Computed values

Task: estimate the DFT (r2SCAN) result for Sr2Pd2Ge [C2/c].
Answer: colour CIELAB (L*) 79, colour CIELAB (a*) -1, colour CIELAB (b*) 8 and colour CIELAB (C*) 8

Task: estimate the DFT (r2SCAN) result for GaMo4GeC2 [#187].
Answer: colour CIELAB (L*) 78, colour CIELAB (a*) 7, colour CIELAB (b*) 6 and colour CIELAB (C*) 9